{"formula": "SiF₃CH₃* dissociation to SiF₂CH₃* + F* at the (0001) surface of ruthenium", "xc": "RPBE//rev-vdW-DF2", "remark": "not checked against measurements", "ΔE of reaction with adsorbates at infinite separation [eV]": 0.71}
{"formula": "the reaction Mo(CH2CHCH2)2* + O* → Mo(CH2CHCH2)* + CH2CH(CH2)O* on Mo(110)", "xc": "optB88-vdW//rev-vdW-DF2", "remark": "this method puts whole depositions too far uphill", "ΔE of reaction with adsorbates at infinite separation [eV]": 2.16}